Simulation summary

The (V_Ga–Te_As) defect complex in zinc blende GaAs (charge 0, spin 1, about C3v symmetry, nucleus: As with 4 Ga at 2.45 to 2.48 Å, 4.12 Å from the atom with the most spin, mean of 6 alike) was studied in HSE (remark: the ground state is unsure; probably depends on the cell's size), where its quadrupole coupling eQVzz/h of ⁷⁵As equals 15.6 MHz, its field-gradient asymmetry η equals 0.57, its net spin on the atom (in its Voronoi cell) equals 0.044 electrons, its net s spin on the atom (in its PAW sphere) equals 0.001 electrons and its net p spin on the atom (in its PAW sphere) equals 0.026 electrons.